Computed values

formula & case & method & remark & isotropic ¹⁷O hyperfine coupling [MHz] & principal ¹⁷O hyperfine value (smallest in size) [MHz] & principal ¹⁷O hyperfine value (middle in size) [MHz] & principal ¹⁷O hyperfine value (largest in size) [MHz] \\
\hline
amorphous InGaZnO$_4$ cooled from the melt at 3 K/ps & O atom (neighbours Zn at 1.87 Å (which has 3 O), In at 2.15 Å (5 O), In at 2.16 Å (4 O), Zn at 2.40 Å (5 O); 3.57 Å from the defect) at an O vacancy (charge +1; the missing O was bonded to 1 In, 1 Ga and 1 Zn; nearest metals In at 2.0 Å, Zn at 2.0 Å, Ga at 2.6 Å, Ga at 3.2 Å and In at 3.8 Å) & LAK on r²SCAN geometries & not checked against measurements; a learned potential made the glass; it may ionize in a larger cell; this form is never the stable one in HSE06 & -45.1 & -40.2 & -40.4 & -54.6 \\